[PBE+D3] In3Ga2P5 (space group I-4m2) (remark: doubtful: it includes the strain energy of another functional's geometry): E_f = -0.3 eV per atom
[LDA] SnPtSe4, neutral Se vacancy (next to 1 Pt and 2 Sn) in a sheet, under -2% of biaxial strain in its plane, 36-atom cell, from the pure elements (remark: doubtful: it includes the strain energy of another functional's geometry): E_f = 1.8 eV
[PBEsol] BAl3P2As2 (space group P3m1), substitutional lead on the boron site (PbB), sublattice concentration 1/4: computed HOMO-LUMO energy gap ΔE_HL = 0.000 eV
[r2SCAN] WMo2 (space group P-3m1): electronic DOS in a window of about ±0.2 eV centered on the Fermi energy = 0.495 states/eV per atom, mean magnitude of the group velocity on the Fermi surface = 8.231 10⁵ m/s
[r2SCAN+D3(BJ)] GaSe (space group P-6m2), 2D sheet, 2-layer: EA = 3.7 eV; vs measured: GaSe (phase not stated): electron affinity 3.35 eV
[PBE] KAlTe2 (space group I4/mcm): ω_max(Γ) of the simulation cell = 330.4 cm-1
[r2SCAN] cobalt blue (CoAl2O4), neutral oxygen vacancy (VO), 56-atom simulation cell: net μ_spin per cell = 0.000 Bohr magnetons, highest spin moment of any atom = 2.434 Bohr magnetons
[PBE] NbW2MoSe8 (space group Pmm2), substitutional chlorine on the selenium site (ClSe) (next to 2 Mo and 1 W), sublattice concentration 1/16 (remark: doubtful: the average over energy may be far from the value at the Fermi level itself, and can even change the other way): electronic DOS in a window of about ±0.4 eV centered on the Fermi energy = 0.315 states/eV per atom